Formula; Space group; measured; Method; Remark; Formation enthalpy [eV atom⁻¹]
Pt₃Ru₆Nb₂Ta; C2/m; -; vdW-DF3-opt1; -; -0.43
NaGaTe2; I-42d; -; MACE-MPA-0 (machine-learned potential); -; -0.62
AuCu₃Sb₈; C2/m; -; r²SCAN+SOC; -; 0.05
AlPd₂La; Pmmn; -; HSE; doubtful: it includes the strain energy of another functional's geometry; -1.02
Nb₂Si; I4/mcm; -; RPA@r²SCAN; -; -0.59
Al₃Zn₂; R3̄m; -; SevenNet-0 (machine-learned potential); -; 0.00
PbGeSi₃; R3m; -; r²SCAN; -; 0.24
Ag₂SrP; I4̄m2; -; r²SCAN; -; -0.45
MoAuSe4; P2/m; -; HSE; -; -0.15
SrBa₂O₃; Immm; -; mBEEF; -; -2.86
CaSbNO₂; Ima2; -; mBEEF; -; -1.50
α′-InAg₃; -; -; PET-OMat-S (machine-learned potential); -; -0.05
Ga₂Te₃; Cc; Ga2Te3 (α, F-43m): formation enthalpy = -239 kJ/mol, or -0.495 eV/atom; DFT-LDA; -; -0.27
Sc4GaAl3N8; R3m; -; PET-MAD-S 1.6 (machine-learned potential); -; -1.63
Au₃Sb; I4/mmm; -; r²SCAN+rVV10; -; 0.12
zinc-blende AlAs; F-43m; formation enthalpy = -116.3 kJ/mol (zincblende, 300 K); PBEsol+D3(BJ); doubtful: it includes the strain energy of another functional's geometry; -0.36
ordered Si₂.₅Ge₀.₅C₂; Cm; -; DFT-LDA; -; 0.03
AlGaInBSb₄; Pm; -; r²SCAN; -; 0.05
L12 Ir₃Nb; -; -; r²SCAN; -; -0.69
TiNbSiGe₃; C2; -; SCAN; doubtful: it includes the strain energy of another functional's geometry; -0.44
BS; Fm-3m; -; r²SCAN+rVV10; -; 0.72
Nb₃TaAs₄O₄; Cm; -; r²SCAN+D3(BJ); doubtful: it includes the strain energy of another functional's geometry; -1.22
Rh₆VW; P6̄m2; -; optB88-vdW; doubtful: it includes the strain energy of another functional's geometry; -0.33
GaRu₂V; Fm3̄m; -; r²SCAN; -; -0.56
AlGaTe₃; Cc; -; PET-MAD-S 1.6+D3(BJ) (machine-learned potential); -; -0.47
CrMgPb₂O₆; I4/m; -; OFR2; doubtful: it includes the strain energy of another functional's geometry; -1.68
Nb3Mn2Pd; P4/mmm; -; r²SCAN-L; -; -0.13
BeNaP; P6̄m2; -; RPA@r²SCAN; -; -0.60
Al₆CuRu₂; P3̄m1; -; PET-OMAD-S (machine-learned potential); -; -0.22
Hf₄CO₃; Pm3̄m; -; GGA-PBEsol; -; -1.94
Ti₂Na₂O₅; C2/m; Ti2Na2O5 (orthorhombic): formation enthalpy = -2513.7 kJ/mol, or -2.8948 eV/atom (298 K); SevenNet-0 (machine-learned potential); -; -2.68
Au3PS4; Pmn21; -; r²SCAN; doubtful: it relaxed to a cell whose proportions differ from the given one's by over 8%; -0.08